At the DFT-PBEsol level, YPdGa2 (R-3m, no. 166) shows an elastic stiffness constant C13 of 60.26 GPa, an elastic stiffness constant C33 of 109.5 GPa, an elastic stiffness constant C44 of 51.83 GPa, a Drude plasma energy ħω_p averaged over directions of 4.797 eV, an intraband plasma frequency ω_p (E ∥ ab) of 5.426 eV and an intraband plasma frequency ω_p (E ∥ c) of 3.186 eV.
At the r²SCANh level, ordered Cs0.5K0.5HI2 (I422, no. 97) shows a theoretical band gap E_g of 4.80 eV.
According to DFT-r2SCAN, CdZn5S4Se2 (P3m1, no. 156) (+4.5% shear strain between [0001] and [11-20]) (remark: without LO-TO splitting) has a highest Γ-point phonon frequency of 340 cm⁻¹.
According to vdW-DF2, CuAgZnGeS4 (I-4) (+3.38% shear strain between [110] and [001]) has a theoretical E_g^dir of 0.564 eV.
At the DFT-PBEsol level, TaNb5S6 (P-31m, no. 162) (+1% biaxial strain in the (0001) plane) (remark: without LO-TO splitting) shows a highest Γ-point phonon frequency of 391 cm⁻¹.
According to DFT-PBEsol, Hf2Zr4Ni3Ru3 (I4/mmm, no. 139) (remark: doubtful: the cell and its end members may not have kept one structure) has a ΔH_mix relative to HfZr2Ru3 (P4/mmm) and HfZr2Ni3 (P4/mmm) of 44.01 meV/atom.
At the DFT-PBEsol level, SnO2 (Pmn21, no. 31) (remark: doubtful) shows an avg. NN distance r_NN of 2.032 angstrom.
At the MACE-MPA-0 (machine-learned potential) level, Nb3W2Mo4 (P-3m1, no. 164) shows an incompressibility of 305 GPa.